First-principles data

Task: estimate the HSE06 ΔSCF on r2SCAN+rVV10 geometries result for a surface C atom (bonded to 3 H, and to C of the adsorbate; 0.2 Å below the adsorbate-free surface's top heavy atom) beside reacted acetic acid (turned into C3H7O2 (with CH3 from the slab, on Si)) on (101) surface of α-cristobalite SiO<sub>2</sub> bearing 2.4 trimethylsiloxy and 2.4 OH groups per square nanometer (coverage 0.61 per nm²) (remark: its lab check passed, but had no case like this; one of several forms of this termination; other products may be lower).
Answer: C 1s binding energy (referenced to the vacuum level of the adsorbate-free surface, calibrated to one measured line) 289.78 eV

Task: estimate the r2SCAN ΔSCF on r2SCAN+rVV10 geometries result for a C atom (in C2H5; bonded to 2 H and C, and to 2 Ru of the surface) of reacted GaEt3 (split into C2H5Ga (on Ru) and 2 × C2H5 (on Ru)) on bare Ru(0001) (coverage 0.99 per nm²) (remark: its lab check passed, but had no case like this; other products may be lower).
Answer: C 1s binding energy (referenced to the Fermi level, calibrated to one measured line) 284.05 eV